Lu3V2Si3 (Cmcm) / GGA-PBE / net moment 0.07 μB per atom